Simulation summary

Ni3Pd2 in R-3m / DFT-r2SCAN / E_f 0.07 eV per atom